tau-AlMn was studied in r²SCAN, where its density of states within about 0.2 eV of the Fermi level equals 0.514 states/eV per atom, its mean Fermi velocity equals 5.230 10⁵ m/s, its spin polarisation near the Fermi level equals -45.60 % and its largest spin moment on one atom equals 2.836 μB. As measured, AlMn (τ, P4/mmm) has an ordered moment of 1.94 μB (for Mn).
TiSi2 in P6422 was studied in r²SCAN, where its density of states within about 0.2 eV of the Fermi level equals 0.368 states/eV per atom.
Within HSE06, CMgSbSc2 in P4/mmm is found to have a density of states within about 0.2 eV of the Fermi level of 0.324 states/eV per atom, a shear modulus (Hill average) of 77.85 GPa, a Young's modulus (Hill average) of 185.3 GPa, an elastic constant C11 of 215.9 GPa, an elastic constant C12 of 47.44 GPa and an elastic constant C13 of 46.83 GPa.
CdTi in P-6m2 was studied in HSE12, where its density of states within about 0.2 eV of the Fermi level equals 0.392 states/eV per atom.
GeMn3 in P6_3/mmc was studied in r2SCAN-L, where its density of states within about 0.2 eV of the Fermi level equals 0.704 states/eV per atom, its spin polarisation near the Fermi level equals -10.76 % and its largest spin moment on one atom equals 1.744 μB. Experiment gives it an ordered moment of 2.4 μB (D0_19, for Mn, 77 K, composition Mn3.4Ge).
Within PBEsol+SOC, Co4MnPd in P2/m is found to have a density of states within about 0.2 eV of the Fermi level of 0.858 states/eV per atom, a largest spin moment on one atom of 3.346 μB and a largest orbital moment on one atom, in size of 0.081 μB.
Within HSE06, theta-Ni2Si is found to have a density of states within about 0.2 eV of the Fermi level of 0.372 states/eV per atom.
Pt in I4/mmm was studied in HSE06, where its density of states within about 0.2 eV of the Fermi level equals 0.881 states/eV per atom and its mean Fermi velocity equals 8.151 10⁵ m/s.
SiC in Cm (at 3 GPa) was studied in LAK, where its density of states within about 0.2 eV of the Fermi level equals 0.144 states/eV per atom.
Al2NiTi in Cmcm was studied in N12, where its density of states within about 0.2 eV of the Fermi level equals 0.635 states/eV per atom.
Within LDA (VWN), Al2Cu3Ni in Cmmm is found to have a density of states within about 0.2 eV of the Fermi level of 0.365 states/eV per atom.
CoCuNiTa in Pmmm (on the lattice of TaRuNiCu) was studied in r2SCAN+rVV10, where its density of states within about 0.2 eV of the Fermi level equals 1.225 states/eV per atom, its mean Fermi velocity equals 1.930 10⁵ m/s and its largest spin moment on one atom equals 0.000 μB.
PbSn in P-6m2 was studied in LDA, where its density of states within about 0.2 eV of the Fermi level equals 0.215 states/eV per atom and its mean Fermi velocity equals 4.142 10⁵ m/s.
Within r²SCAN, Al2CrZn in I-4m2 (on the lattice of WZnAl2) is found to have a density of states within about 0.2 eV of the Fermi level of 0.379 states/eV per atom, a mean Fermi velocity of 6.861 10⁵ m/s, a spin polarisation near the Fermi level of -27.40 % and a largest spin moment on one atom of 2.820 μB.
MgSnTe2 in R-3m (at 1.5 GPa) was studied in LDA, where its density of states within about 0.2 eV of the Fermi level equals 0.045 states/eV per atom.
AgInSn in Cm was studied in optB86b-vdW, where its density of states within about 0.2 eV of the Fermi level equals 0.400 states/eV per atom and its mean Fermi velocity equals 10.86 10⁵ m/s.